First-principles data

formula; space group; method; result
In2Al4N5As; Cm, #8; GGA-PBEsol; mean atomic volume 13.6 Å³ per atom
Mg2AlNbO6; Fm-3m; HSE; lowest zone-center optical phonon frequency (negative if imaginary) -320.9 cm-1
HfNb3C2N2; P3m1, #156; r2SCAN-L; DOS near E_F (about ±0.2 eV) 0.417 states/eV per atom
Al4Ga4P3As4Sb; Pm, #6; PET-OMat-S+D3(BJ) (machine-learned potential); mean atomic volume 22.5 Å³ per atom